Calculations on Zn₄P₆ON₁₂ in I4̄3m, cubic with GW (G0W0@r2SCAN) yield a theoretical bandgap energy of 5.1 eV. Calculations on Na₂UPuS₄ in P2/m, monoclinic with HSE06 yield a theoretical bandgap energy of 0.5 eV. Calculations on LiMnPa₂Se₆ in R3, rhombohedral with HSE06 yield a theoretical bandgap energy of 2.0 eV. With HSE06, we obtain for Cs₂KAgO₂ in Pnnm, orthorhombic a theoretical bandgap energy of 3.1 eV. Calculations on CsAgTiCl₆ in P312, trigonal with HSE06 yield a theoretical bandgap energy of 2.5 eV. Calculations on K2ErSbTe4 in P2/m with HSE06 (remark: 4f levels left out) yield a theoretical bandgap energy of 1.8 eV. With r2SCAN, we obtain for Y₂NiGa₃ in Pmm2, orthorhombic a theoretical bandgap energy of 0.0 eV. Calculations on RuSb₄ in C2/c, monoclinic with HSE06 yield a theoretical bandgap energy of 0.3 eV. Calculations on Cs₃Ag₃Ta₂S₈ in C2, monoclinic with r2SCAN+rVV10 yield a theoretical bandgap energy of 2.5 eV. Calculations on GdAsO₃ in P2₁/c, monoclinic with r2SCAN yield a theoretical bandgap energy of 3.0 eV. With HSE06, we obtain for KNbOCl4 in C2 a theoretical bandgap energy of 3.7 eV. Calculations on CaCuMg₆O₈ in P4/mmm, tetragonal with HSE06 yield a theoretical bandgap energy of 1.4 eV. Calculations on MnInF₅ in Immm, orthorhombic with r2SCAN+U yield a theoretical bandgap energy of 3.0 eV. Calculations on Cu2Cr3NbS8 in P2221 with HSE06 yield a theoretical bandgap energy of 0.0 eV. Calculations on K₃Ca(AsO₄)₂ in C2/m, monoclinic with HSE06 yield a theoretical bandgap energy of 2.7 eV. With r2SCAN, we obtain for Mg₃Ag₂Au₂ in C2/m, monoclinic a theoretical bandgap energy of 0.0 eV. Calculations on Ni2FeRhO6 in R3 with HSE06 yield a theoretical bandgap energy of 0.1 eV. Calculations on Tl4AtBr3 in Cmmm with r2SCAN+rVV10 yield a theoretical bandgap energy of 2.0 eV. With HSE06, we obtain for NaTl₂WF₆ in C2/m, monoclinic a theoretical bandgap energy of 1.9 eV. Calculations on Ba₃In₂As₄ in C2/m, monoclinic with r2SCAN+rVV10 yield a theoretical bandgap energy of 0.2 eV. With r2SCAN, we obtain for RbLi₇Si₂O₈ in C2/m, monoclinic a theoretical bandgap energy of 5.7 eV. With HSE06, we obtain for Sr₃MgRh₂O₉ in P3̄m1, trigonal a theoretical bandgap energy of 0.4 eV. With r2SCAN, we obtain for Y3TiO5(OH)3 in P21/m a theoretical bandgap energy of 4.5 eV. Calculations on NaIn₂UBr₆ in R3, rhombohedral with HSE06 yield a theoretical bandgap energy of 2.9 eV. With HSE06, we obtain for Na2NiNpO6 in I4/mmm a theoretical bandgap energy of 1.9 eV. Calculations on Cs2ZrO3 in Cmcm with GW (G0W0@r2SCAN) yield a theoretical bandgap energy of 6.2 eV. Calculations on NiAs-type TiS with HSE06 yield a theoretical bandgap energy of 0.0 eV. With r2SCAN+rVV10, we obtain for BaMg₅Sb₄ in P3̄m1, trigonal a theoretical bandgap energy of 0.7 eV. With HSE06, we obtain for Rb₂LiNpS₄ in P2/m, monoclinic a theoretical bandgap energy of 1.7 eV. Calculations on Ag2CuInSe4 in I-42m with HSE06 yield a theoretical bandgap energy of 0.0 eV. Calculations on Na₂Ni₂FeO₆ in C2/m, monoclinic with HSE06 yield a theoretical bandgap energy of 2.3 eV. Calculations on Na₂AuP in Cmcm, orthorhombic with HSE06 yield a theoretical bandgap energy of 0.8 eV.